{"compound": "tetragonal LiAl(SO4)2 (lithium aluminum sulfate)", "space_group": "P-4", "method": "an optimally tuned hybrid", "computed band gap [eV]": 10.93}
{"compound": "scheelite-type potassium periodate", "method": "G0W0 with spin-orbit coupling", "computed band gap [eV]": 5.85}
{"compound": "Hg7F13", "space_group": "I4/mmm", "method": "r²SCAN", "computed band gap [eV]": 0.00}
{"compound": "monoclinic BeCuRb2Br6", "space_group": "P21/m", "method": "r²SCAN+rVV10", "computed band gap [eV]": 0.86}
{"compound": "orthorhombic SnHgK2", "space_group": "Cmcm", "method": "HSE06 with spin-orbit coupling", "computed band gap [eV]": 0.26}
{"compound": "Be5BCN3", "space_group": "P-6m2", "method": "HSE06", "computed band gap [eV]": 2.50}
{"compound": "monoclinic AuLaBa2O6", "space_group": "C2/m", "method": "HSE06", "computed band gap [eV]": 3.38}
{"compound": "triclinic AlB3O6 (aluminum metaborate)", "space_group": "P-1", "method": "HSE06", "computed band gap [eV]": 7.05}
{"compound": "hexagonal Ba2PBr", "space_group": "P63/mmc", "method": "DD-RSH-CAM with spin-orbit coupling", "computed band gap [eV]": 2.54}
{"compound": "monoclinic Pd9Mn4O26", "space_group": "P2/m", "method": "r²SCAN+U", "computed band gap [eV]": 0.68}
{"compound": "tetragonal VTiLi2O4", "space_group": "P4122", "system": "no spin", "method": "r²SCAN+U", "computed band gap [eV]": 0.00}
{"compound": "tetragonal Mn3BaO4", "space_group": "I-42m", "method": "r²SCAN", "computed band gap [eV]": 0.60}
{"compound": "orthorhombic SbSeI (antimony selenoiodide)", "space_group": "Pnma", "method": "PBE", "computed band gap [eV]": 1.38, "lab value": "optical gap 1.63 eV (optical absorption)"}
{"compound": "tetragonal LuOF (lutetium oxyfluoride)", "space_group": "P4/nmm", "method": "HSE06", "computed band gap [eV]": 6.17}
{"compound": "hexagonal BiTeF", "space_group": "P63mc", "method": "DD-r²SCANH with spin-orbit coupling", "computed band gap [eV]": 0.97}
{"compound": "hexagonal BeMgC", "space_group": "P63/mmc", "method": "HSE06", "computed band gap [eV]": 1.21}
{"compound": "Lu2In2Hf3O12", "space_group": "P-1", "method": "HSE06", "computed band gap [eV]": 4.96}
{"compound": "Er3O3BrCl2", "space_group": "C2/m", "method": "PBE", "remark": "4f levels left out", "computed band gap [eV]": 4.73}
{"compound": "rhombohedral InCsCl2", "space_group": "R-3m", "method": "HSE06", "computed band gap [eV]": 3.46}
{"compound": "monoclinic POBrCl4", "space_group": "Cm", "method": "HSE06", "computed band gap [eV]": 3.89}
{"compound": "RbBiO3", "space_group": "Cmmm", "method": "r²SCAN+rVV10", "computed band gap [eV]": 0.00}
{"compound": "triclinic Pt5C2O2Cl10", "space_group": "P1", "method": "r²SCAN+D4", "computed band gap [eV]": 1.79}
{"compound": "orthorhombic Na2RbBO3", "space_group": "Pmmn", "method": "HSE06", "computed band gap [eV]": 4.85}
{"compound": "monoclinic KSH (potassium hydrosulfide)", "space_group": "P21/m", "method": "DD-RSH-CAM", "computed band gap [eV]": 6.29}